DFT results

amorphous InGaZnO4 (cooled at 3 K/ps), O atom (bonded to 1 In, 2 Ga and 1 Zn; 3.12 Å from the defect) at an O vacancy (charge +2; the missing O was bonded to 3 In; nearest metals In at 2.3 Å, In at 2.6 Å, In at 2.7 Å, Ga at 2.8 Å and Ga at 3.1 Å)
functional: HSE06 on r2SCAN geometries
remark: such values missed their lab check; a learned potential made the glass
C_Q(¹⁷O): 3.33 MHz

non-crystalline In–Ga–Zn oxide with [In]:[Ga]:[Zn] = 3:2:1, O atom (bonded to 2 In and 1 Ga; 3.56 Å from the defect) at interstitial H (charge -1; as H on metal; nearest metals In at 1.7 Å, In at 2.0 Å, Ga at 2.6 Å, Ga at 2.7 Å and Ga at 3.5 Å)
functional: HSE06 on r2SCAN geometries
remark: such values missed their lab check; a learned potential made the glass; usually not the lowest form at this charge
C_Q(¹⁷O): 5.69 MHz

non-crystalline In–Ga–Zn oxide with [In]:[Ga]:[Zn] = 1:2:1, O atom (bonded to 1 In and 2 Ga; 2.72 Å from the defect) at an O vacancy holding one H (charge +1; as H on metal; the missing O was bonded to 1 In and 2 Ga; nearest metals Ga at 1.9 Å, In at 2.0 Å, Ga at 2.9 Å, In at 3.1 Å and Zn at 3.3 Å)
functional: LAK on r2SCAN geometries
remark: such values missed their lab check; a learned potential made the glass; includes a lasting rearrangement of the glass
C_Q(¹⁷O): 4.54 MHz

non-crystalline In–Ga–Zn oxide with [In]:[Ga]:[Zn] = 5:1:3, O atom (bonded to 3 In at 2.06 to 2.13 Å), non-defective cell, melt-quench realization 2
functional: r2SCAN
remark: such values missed their lab check; a learned potential made the glass
C_Q(¹⁷O): 6.34 MHz
asymmetry parameter of the nuclear quadrupole interaction: 0.41

amorphous In-Ga-Zn oxide (In:Ga:Zn = 10:1:1), O atom (bonded to 4 In; 3.96 Å from the defect) at an O vacancy (charge 0; the missing O was bonded to 4 In; nearest metals In at 1.7 Å, In at 2.3 Å, In at 2.6 Å, In at 2.7 Å and Ga at 3.4 Å)
functional: HSE06 on r2SCAN geometries
remark: such values missed their lab check; a learned potential made the glass; it may ionize in a larger cell; the sign means little, as η is near 1
C_Q(¹⁷O): 2.46 MHz

non-crystalline In–Ga–Zn oxide with [In]:[Ga]:[Zn] = 3:1:2, O atom (bonded to 3 In and 1 Zn; 2.85 Å from the defect) at interstitial H (charge -1; as H on metal; nearest metals In at 1.8 Å, Ga at 2.2 Å, Zn at 2.3 Å, In at 3.1 Å and In at 3.3 Å)
functional: HSE06 on r2SCAN geometries
remark: such values missed their lab check; a learned potential made the glass; usually not the lowest form at this charge
C_Q(¹⁷O): -1.62 MHz

amorphous InGaO_x (In/Ga = 3/1), O atom (bonded to 4 In; 3.40 Å from the defect) at an O vacancy holding one H (charge -1; as H on metal; the missing O was bonded to 3 In and 1 Ga; nearest metals Ga at 1.6 Å, In at 2.3 Å, In at 2.6 Å, In at 3.0 Å and In at 3.6 Å)
functional: LAK on r2SCAN geometries
remark: such values missed their lab check; a learned potential made the glass; it may ionize in a larger cell; metals trap two of the electrons, and in HSE06 such forms are almost never as stable as charge +1
C_Q(¹⁷O): -2.80 MHz

non-crystalline In–Ga–Zn oxide with [In]:[Ga]:[Zn] = 1:3:2, O atom (bonded to 2 Ga and 1 Zn; 2.72 Å from the defect) at interstitial H (charge +1; as a hydroxyl; nearest metals Zn at 2.5 Å, In at 2.7 Å, Zn at 2.8 Å, Ga at 3.0 Å and Zn at 3.0 Å)
functional: HSE06 on r2SCAN geometries
remark: such values missed their lab check; a learned potential made the glass
C_Q(¹⁷O): 5.53 MHz

amorphous GaZnO_x (Ga/Zn = 2/1), O atom (bonded to 2 Ga and 1 Zn; 2.78 Å from the defect) at interstitial H (charge +1; as a hydroxyl; nearest metals Zn at 2.3 Å, Ga at 2.4 Å, Zn at 2.6 Å, Zn at 2.8 Å and Ga at 3.1 Å)
functional: LAK on r2SCAN geometries
remark: such values missed their lab check; a learned potential made the glass
C_Q(¹⁷O): 4.81 MHz

non-crystalline In–Ga–Zn oxide with [In]:[Ga]:[Zn] = 2:3:1, O atom (bonded to 1 In and 2 Ga at 1.82 to 2.18 Å), non-defective cell, melt-quench realization 2
functional: HSE06 on r2SCAN geometries
remark: such values missed their lab check; a learned potential made the glass
C_Q(¹⁷O): 5.33 MHz

amorphous In-Ga oxide (In:Ga = 1:1), O atom (bonded to 3 Ga; 3.00 Å from the defect) at interstitial H (charge +1; as a hydroxyl; nearest metals Ga at 2.3 Å, Ga at 2.3 Å, Ga at 2.5 Å, Ga at 2.9 Å and In at 3.2 Å)
functional: HSE06 on r2SCAN geometries
remark: such values missed their lab check; a learned potential made the glass
C_Q(¹⁷O): 5.26 MHz

amorphous In-Zn oxide (In:Zn = 1:5), O atom (bonded to 1 In and 3 Zn at 1.94 to 2.17 Å), defect-free, quenched sample 2
functional: LAK on r2SCAN geometries
remark: such values missed their lab check; a learned potential made the glass
C_Q(¹⁷O): -1.04 MHz

amorphous InZnO_x (In/Zn = 5/1), O atom (of a hydroxyl; neighbours Zn at 2.03 Å (which has 5 O), In at 2.18 Å (6 O), In at 2.36 Å (6 O); H at 1.000 Å; 1.0 Å from the defect) at interstitial H (charge -1; as a hydroxyl; nearest metals Zn at 2.5 Å, In at 2.6 Å, In at 2.8 Å, In at 2.9 Å and In at 2.9 Å)
functional: HSE06 on r2SCAN geometries
remark: such values missed their lab check; a learned potential made the glass; it may ionize in a larger cell; metals trap two of the electrons, and in HSE06 such forms are almost never as stable as charge +1; includes a lasting rearrangement of the glass
C_Q(¹⁷O): -3.69 MHz
asymmetry parameter of the nuclear quadrupole interaction: 0.69

amorphous In-Ga-Zn oxide (In:Ga:Zn = 5:1:6), O atom (bonded to 2 In and 1 Zn; 2.80 Å from the defect) at an O vacancy holding one H (charge +1; as H on metal; the missing O was bonded to 1 In, 1 Ga and 1 Zn; nearest metals Ga at 1.8 Å, In at 2.0 Å, Zn at 2.8 Å, In at 3.4 Å and Zn at 3.7 Å)
functional: LAK on r2SCAN geometries
remark: such values missed their lab check; a learned potential made the glass
C_Q(¹⁷O): 4.02 MHz

non-crystalline In–Ga–Zn oxide with [In]:[Ga]:[Zn] = 2:1:1, O atom (bonded to 2 In and 1 Ga; 2.75 Å from the defect) at an O vacancy holding one H (charge +1; as H on metal; the missing O was bonded to 2 Ga and 1 Zn; nearest metals Ga at 1.8 Å, Zn at 1.9 Å, Ga at 2.6 Å, Ga at 2.7 Å and Ga at 3.7 Å)
functional: r2SCAN
remark: such values missed their lab check; a learned potential made the glass
C_Q(¹⁷O): 5.26 MHz
asymmetry parameter of the nuclear quadrupole interaction: 0.11

amorphous In-Ga-Zn oxide (In:Ga:Zn = 2:2:1), O atom (bonded to 2 In, 1 Ga and 1 Zn at 1.87 to 2.61 Å), defect-free, quenched sample 8
functional: r2SCAN with semicore states
remark: such values missed their lab check; a learned potential made the glass
C_Q(¹⁷O): -2.77 MHz